Calculated properties

- L10 PdAu (P4/mmm): r²SCAN (remark: doubtful: it includes the strain energy of another functional's geometry) mixing energy relative to Pd and Au in the Fm-3m structure -96.13 meV/atom